Simulation summary

When a V(Hf)[0] center (site 2 of 2) in a sheet of Hf2ZrS4Se2 (supercell of 36 atoms) is calculated with N12-SX (remark: doubtful), the ionization potential is 6.7 eV.
We ran r²SCAN on a neutral O interstitial in Ti2Pt (I4/mmm) (27-atom cell) and found that its largest host-atom relaxation distance is 0.213 angstrom.